## rhombohedral Ag2Cl6KY (R-3, rhombohedral)
PET-MAD-S 1.6 (machine-learned potential) results
volume: 30 Å3/atom

## monoclinic Hg6S2SeTe3 (Cm, monoclinic)
DFT-PBEsol results
mass density: 7.878 g/cc
lattice constant b: 4.416 Å
lattice angle β of the conventional cell: 109.2 °
average of the 4 shortest interatomic distances from the Hg site: 2.707 Å